| Formula | Symmetry | Case | Theory | Remark | Result |
|---|---|---|---|---|---|
| rs-ZnO with 8.33 cation% Na and 8.33 cation% Al | - | fully relaxed, single Zn40Na4Al4O48 SQS | r²SCAN+rVV10 | - | effective coordination number of Zn 5.8; mean bond length of Zn 2.121 Å; effective coordination number of Al 6.0; mean bond length of Al 1.951 Å; effective coordination number of Na 6.0; mean bond length of Na 2.254 Å |
| aluminium oxide | No. 167 | (01-12) cleavage with Sc replacing Al atoms at the fracture plane, corundum-type structure, 2.05 Sc per nm² or 1 per 2 primitive cells of the plane, neutral cell, cut between atomic planes 1.35 Å apart, with O outermost on both sides, with Sc on the relaxed surface after cleaving | r2SCAN | may depend on the slab's thickness; may be a surface state | depth of the highest filled level below the vacuum level (of the face with Sc) 5.67 eV |
| OH-terminated α-cristobalite SiO2(101) with 4.9 single Si-OH groups per nm² | - | band of the Si-O stretch of OH bonded to Si (mixed with the bend of OH bonded to Si; motion of the slab's own bonds; the lower in wavenumber of 2 such; one mode per cell) at the reacting site after the step O-H* + HfCp2Cl2 → O-Hf(C5H5)2Cl* + HCl, 1.6 nm² surface cell | rev-vdW-DF2 | not checked against measurements; the product may have lower forms | infrared intensity (per cell, field normal to the surface) 22 km/mol |
| the reaction Al(hfac)Cl* → AlCl* + hfac* on Al/Cu-terminated η2-CuAl(001) (axes b < c < a) | - | hfac: hexafluoroacetylacetonate | r²SCAN+rVV10//rev-vdW-DF2 | the same calculation in rev-vdW-DF2 missed its lab check; the saddle has no imaginary mode on a rigid slab; the barrier may be too low, as DFT didn't follow the whole path | activation barrier from the adsorbed reactant 2.05 eV |